Compound, Space group, System, Theory, Remark, Result
hexagonal vanadium aluminium carbide, P6_3/mmc, Si interstitial defect, RPBE on r2SCAN geometries, not checked against measurements, heat of solution of Si from bulk silicon 2.87 eV
MoN, Pnma, "interstitial H, most stable site, H taken from H2 gas", PBEsol on rescaled r2SCAN geometries, "not checked against measurements; the defect's cell may have distorted, which slightly raises its energy", energy of solution ΔE_sol (ZPE not included) 1.89 eV; ΔE_sol (with r2SCAN ZPE correction) 2.01 eV
trigonal ditantalum carbide, P-3m1, "Cu incorporated on the Ta sublattice, rich conditions defined by equilibrium with the elemental solids or by vacancy formation energies falling to zero, other intermetallic or compound phases disregarded", optB86b-vdW on r2SCAN geometries, not checked against measurements, "Cu impurity formation energy in the Ta-rich limit, referenced to bulk Cu 3.38 eV; Cu impurity formation energy in the C-rich limit, referenced to bulk Cu 2.38 eV"
interstitial Mg in amorphous In2O3, -, "charge +2, Fermi level at the gap centre, ⟨lowest-energy site⟩ averaged over the simulation cells", PBEsol on r2SCAN geometries, not checked against measurements; a learned potential made the glass, heat of solution relative to bulk Mg -5.21 eV; solution energy referenced to the isolated Mg atom -6.92 eV
interstitial Ru in amorphous W39Si23N38, -, "seeded in the largest open-volume sites and relaxed, site-averaged", RPBE on r2SCAN geometries, not checked against measurements; a learned potential made the glass; the glass settled further at some sites, heat of solution relative to bulk Ru 0.45 eV
normal-density SiO2 continuous random network generated by bond switching, -, "one triplet O2 molecule, most favorable site in one cell, center to nearest glass atom 3.15 Å before insertion, shortest contact after insertion 3.14 Å for O–O", rev-vdW-DF2 on r2SCAN+rVV10 geometries, not checked against measurements; the glass is a bond-switching model; the search can miss sites where the gas takes an electron or reacts, energy of solution from the gas phase (negative if energetically favourable) -0.26 eV
interstitial Rh in amorphous Ni60Nb40, -, "seeded in the largest open-volume sites and relaxed, site-averaged", PBEsol on r2SCAN geometries, not checked against measurements; a learned potential made the glass, heat of solution relative to bulk Rh -0.17 eV
a-HfSiO4, -, "one H2 molecule, most stable site in a single supercell, center 2.56 Å from the nearest unperturbed host atom, shortest guest–host distance d(H–O) = 2.45 Å", r2SCAN+rVV10, not checked against measurements; a learned potential made the glass, energy of solution from the gas phase (negative if energetically favourable) -0.29 eV; solution-energy zero-point correction ΔE_ZPE 0.12 eV
low-k organosilicate glass (SiCOH) with a 1:1 CH3:Si ratio (Si22C22O33H66 supercell), -, "one NH3 molecule, most stable site in a single supercell, center 2.51 Å from the nearest unperturbed host atom, shortest guest–host distance d(H–O) = 2.35 Å", r2SCAN+rVV10, not checked against measurements; the glass is a bond-switching model, energy of solution from the gas phase (negative if energetically favourable) -0.47 eV; solution-energy zero-point correction ΔE_ZPE 0.06 eV
NiSi, Pnma, Mo on Si's site, DFT (r2SCAN), not checked against measurements, "E_sol(Mo), μ_Mo = E_bulk(Mo), μ_Si = E_bulk(Si) 2.89 eV"
hydrogenated amorphous SiCN with 21 atomic percent hydrogen (simulated as Si46N32C26H28), -, "one HCl molecule, most stable site in a single supercell, center 2.26 Å from the nearest unperturbed host atom, shortest guest–host distance d(H–C) = 1.90 Å", rev-vdW-DF2 on r2SCAN+rVV10 geometries, "not checked against measurements; the glass is a bond-switching model; for the intact gas, which may also react with the glass", energy of solution from the gas phase (negative if energetically favourable) 0.10 eV
an extra Ag atom in amorphous W36Si14N50, -, "relaxed from the largest voids, mean over sites", RPBE on r2SCAN geometries, not checked against measurements; a learned potential made the glass, heat of solution relative to bulk Ag 1.28 eV
an extra K atom in amorphous Zr2Al2O7, -, "charge +1, Fermi level at mid-gap, mean over cells' lowest sites", PBEsol on r2SCAN geometries, not checked against measurements; a learned potential made the glass, heat of solution relative to bulk K -0.73 eV; solution energy referenced to the isolated K atom -1.66 eV
Si27C18O45H54 supercell representing low-k OSG (SiCOH) with 2 terminal methyls per 3 Si, -, "one NH3 molecule, most favorable site in one cell, center to nearest glass atom 1.19 Å before insertion, shortest contact after insertion 2.44 Å for H–H", r2SCAN+rVV10, not checked against measurements; the glass is a bond-switching model, energy of solution from the gas phase (negative if energetically favourable) -0.41 eV; solution-energy zero-point correction ΔE_ZPE 0.05 eV
interstitial Ru in amorphous Y2Si2O7, -, "charge +3, Fermi level at the gap centre, ⟨lowest-energy site⟩ averaged over the simulation cells", PBEsol on r2SCAN geometries, not checked against measurements; a learned potential made the glass, heat of solution relative to bulk Ru 4.72 eV; solution energy referenced to the isolated Ru atom -3.05 eV
amorphous SiOₓ with x = 1.75 (modelled as Si40O70), -, "one Ar atom, at one cell's lowest site, centred 3.38 Å from the nearest atom of the undisturbed glass, closest contact Ar to O 3.41 Å", r2SCAN on r2SCAN+rVV10 geometries, not checked against measurements; the glass is a bond-switching model, energy of solution from the gas phase (negative if energetically favourable) -0.09 eV
tetragonal niobium trialuminide, I4/mmm, "F interstitial defect, F incorporated from HF with loss of H2, at its preferred site coordinated to 2 Al and 1 Nb", DFT (r2SCAN), not checked against measurements, energy of solution ΔE_sol (ZPE not included) 2.12 eV; solution energy E_sol including zero-point energy 2.08 eV
non-crystalline sp² BN, -, "one HCl molecule, most stable site in a single supercell, center 3.07 Å from the nearest unperturbed host atom, shortest guest–host distance d(H–N) = 1.77 Å", r2SCAN on r2SCAN+rVV10 geometries, "not checked against measurements; the glass is a bond-switching model; for the intact gas, which may also react with the glass", energy of solution from the gas phase (negative if energetically favourable) -0.27 eV
W, Im-3m, "interstitial P, most stable site, P next to 6 W, P taken from P2 gas", PBEsol on rescaled r2SCAN geometries, not checked against measurements, energy of solution ΔE_sol (ZPE not included) 4.43 eV; ΔE_sol (with r2SCAN ZPE correction) 4.49 eV
NbC, Fm-3m, Mo on Nb's site, PBEsol on r2SCAN geometries, not checked against measurements; the ideal crystal is unstable in this method, "E_sol(Mo), μ_Mo = E_bulk(Mo), μ_Nb = E_bulk(Nb) 1.46 eV"
Ru_i in a-C:H with 36 at.% H, -, "charge +1, Fermi level at the gap centre, ⟨lowest-energy site⟩ averaged over the simulation cells", r2SCAN+rVV10 on r2SCAN geometries, not checked against measurements; the glass is a bond-switching model, heat of solution relative to bulk Ru 3.18 eV; solution energy referenced to the isolated Ru atom -3.49 eV
tetragonal titanium trialuminide, I4/mmm, "Ni incorporated on the Al sublattice, lowest-energy inequivalent site", optB86b-vdW on r2SCAN geometries, not checked against measurements, "E_sol(Ni), μ_Ni = E_bulk(Ni), μ_Al = E_bulk(Al) 0.46 eV"
an extra Co atom in amorphous HfSiO4, -, "charge +2, Fermi level at mid-gap, mean over cells' lowest sites", r2SCAN+rVV10 on r2SCAN geometries, not checked against measurements; a learned potential made the glass, heat of solution relative to bulk Co 0.84 eV; solution energy referenced to the isolated Co atom -4.05 eV
Pd2Si, P-62m, "interstitial N, most stable site, N next to 2 Si, N taken from NH3 with release of H2", r2SCAN+rVV10 on rescaled r2SCAN geometries, not checked against measurements, energy of solution ΔE_sol (ZPE not included) 2.87 eV; ΔE_sol (with r2SCAN ZPE correction) 2.42 eV